Compound & Space group & System & Method & Remark & Result \\
\hline
Ti2C (dititanium carbide) & No. 60 & - & r2SCAN & - & electronic density of states near the Fermi level (within about 0.4 eV) 0.727 states/eV per atom; relative energy E_rel (reference: Fd-3m structure) 61.53 meV per atom \\
Sr2CaPt3Si6 & No. 12 & - & AM05 & - & electronic density of states near the Fermi level (within about 0.4 eV) 0.321 states/eV per atom \\
Mn3WV8 & No. 115 & - & r2SCAN & doubtful & electronic density of states near the Fermi level (within about 0.4 eV) 0.939 states/eV per atom; spin polarisation near the Fermi level 12.10 %; frequency of the highest optical mode at Γ in the computed cell 421.5 cm⁻¹; highest spin magnetic moment among all atomic sites 3.476 μB; mixing energy relative to WV2 and MnV2 in the Fd-3m structure 17.50 meV per atom \\
Sr5EuMg2Ag4 & I4/mmm & - & HISS & - & electronic density of states near the Fermi level (within about 0.4 eV) 0.686 states/eV per atom; spin polarisation near the Fermi level 2.59 %; highest spin magnetic moment among all atomic sites 7.085 μB \\
CaMnRhAsP & Imm2 & - & PBEsol & doubtful: it relaxed to a cell whose proportions differ from the given one's by over 8% & electronic density of states near the Fermi level (within about 0.4 eV) 0.552 states/eV per atom; frequency of the highest optical mode at Γ in the computed cell 425.1 cm⁻¹; mixing energy relative to CaMnRhP2 and CaMnRhAs2 in the I-4m2 structure -2.269 meV per atom \\
ZrGaAl2 & Fmmm & - & r2SCAN & - & electronic density of states near the Fermi level (within about 0.4 eV) 0.306 states/eV per atom; frequency of the highest optical mode at Γ in the computed cell 331.8 cm⁻¹ \\
BaPtSnGe2 & No. 42 & - & PBEsol & doubtful: the average over energy may be far from the value at the Fermi level itself, and can even change the other way & electronic density of states near the Fermi level (within about 0.4 eV) 0.345 states/eV per atom \\
Ta8CuRuRh2 & No. 139 & - & LDA & - & electronic density of states near the Fermi level (within about 0.4 eV) 0.885 states/eV per atom \\
HfMn2Pt9 & P-3m1 & - & HSE06 & - & electronic density of states near the Fermi level (within about 0.4 eV) 0.458 states/eV per atom; spin polarisation near the Fermi level 3.61 %; highest spin magnetic moment among all atomic sites 4.407 μB \\
rock-salt ScN & Fm-3m & - & PBEsol & - & electronic density of states near the Fermi level (within about 0.4 eV) 0.043 states/eV per atom; isotropic shear modulus μ (Hill approximation) 166.6 GPa; E_Hill 396.9 GPa; single-crystal elastic constant C11 430.0 GPa; single-crystal elastic constant C12 106.3 GPa; single-crystal elastic constant C44 169.8 GPa \\
In2B4As3N3 & No. 156 & - & PBEsol & - & electronic density of states near the Fermi level (within about 0.4 eV) 0.142 states/eV per atom \\
TaNbCo4Al6 & I4/mmm & -1% biaxial strain in the (100) plane & BEEF-vdW & - & electronic density of states near the Fermi level (within about 0.4 eV) 0.533 states/eV per atom; energy difference ΔE with respect to the unstrained lattice 2.676 meV per atom; mean in-plane stress σ∥ (positive = tensile) -3.080 GPa \\
Pt3Ge & I4/mcm & - & r2SCAN & - & electronic density of states near the Fermi level (within about 0.4 eV) 0.356 states/eV per atom \\
Ru3Rh & Pm-3m & - & r2SCAN & - & electronic density of states near the Fermi level (within about 0.4 eV) 1.010 states/eV per atom; isotropic shear modulus μ (Hill approximation) 207.5 GPa; E_Hill 513.1 GPa; frequency of the highest optical mode at Γ in the computed cell 179.4 cm⁻¹; ΔE_mix vs. Fm-3m Rh and Fm-3m Ru -10.75 meV per atom; Voigt-Reuss-Hill Poisson ratio ν_VRH 0.236 \\
MgCuAl & No. 74 & - & r2SCAN & - & electronic density of states near the Fermi level (within about 0.4 eV) 0.241 states/eV per atom \\
Ti3Ta2NbCu3Ru3 & No. 35 & - & HSE06 & - & electronic density of states near the Fermi level (within about 0.4 eV) 0.395 states/eV per atom; isotropic shear modulus μ (Hill approximation) 80.71 GPa; E_Hill 214.3 GPa; Voigt-Reuss-Hill Poisson ratio ν_VRH 0.327; isotropic aggregate VP 5.541 km/s; vt (polycrystal) 2.807 km/s \\
Ba8SbAs3 & Amm2 & - & rVV10 & - & electronic density of states near the Fermi level (within about 0.4 eV) 0.681 states/eV per atom \\
CoGe2 & Cmce & -0.75% biaxial strain in the (001) plane & WC & - & electronic density of states near the Fermi level (within about 0.4 eV) 0.437 states/eV per atom \\
AgInS2 (silver indium disulfide) & No. 31 & - & MS0 & - & electronic density of states near the Fermi level (within about 0.4 eV) 0.063 states/eV per atom \\
Mg9InSi2 & No. 123 & - & HSE06 & - & electronic density of states near the Fermi level (within about 0.4 eV) 0.309 states/eV per atom \\
HfTa2V3C6 & No. 99 & - & SCAN+rVV10 & - & electronic density of states near the Fermi level (within about 0.4 eV) 0.505 states/eV per atom \\
ZrCuSi & No. 187 & - & HSE06 & - & electronic density of states near the Fermi level (within about 0.4 eV) 0.437 states/eV per atom; frequency of the highest optical mode at Γ in the computed cell 406.5 cm⁻¹ \\
HgGaAsTe & No. 8 & - & PBEsol & doubtful: it relaxed to a cell whose proportions differ from the given one's by over 8% & electronic density of states near the Fermi level (within about 0.4 eV) 0.097 states/eV per atom \\
ScTiFe4 & F-43m & - & r2SCAN & doubtful & electronic density of states near the Fermi level (within about 0.4 eV) 0.423 states/eV per atom; spin polarisation near the Fermi level -6.61 %; highest spin magnetic moment among all atomic sites 2.539 μB \\
Ti2V2NiZn & No. 119 & - & PBEsol & - & electronic density of states near the Fermi level (within about 0.4 eV) 1.130 states/eV per atom; frequency of the highest optical mode at Γ in the computed cell 301.0 cm⁻¹ \\
MgRuAl & No. 47 & - & HSE06 & - & electronic density of states near the Fermi level (within about 0.4 eV) 0.252 states/eV per atom; spin polarisation near the Fermi level 9.21 %; highest spin magnetic moment among all atomic sites 0.432 μB \\
BaTiP2 & No. 12 & - & TM & - & electronic density of states near the Fermi level (within about 0.4 eV) 0.313 states/eV per atom \\
Cd3Sn3Se2Te4 & C2/m & - & HSE06 & - & electronic density of states near the Fermi level (within about 0.4 eV) 0.102 states/eV per atom \\
Ba2SrCa3Mg6 & No. 12 & - & optB88-vdW & - & electronic density of states near the Fermi level (within about 0.4 eV) 0.881 states/eV per atom \\
NbMo3S4Se2Te2 & No. 156 & - & LDA & - & electronic density of states near the Fermi level (within about 0.4 eV) 0.392 states/eV per atom \\
Y2InN & No. 12 & - & LDA & - & electronic density of states near the Fermi level (within about 0.4 eV) 0.587 states/eV per atom \\
LuScIn4S8 & C2/m & -3% biaxial strain in the (010) plane, other dimensions held & r2SCAN+SOC & - & electronic density of states near the Fermi level (within about 0.4 eV) 0.364 states/eV per atom; energy difference ΔE with respect to the unstrained lattice 19.05 meV per atom; mean in-plane stress σ∥ (positive = tensile) -4.528 GPa \\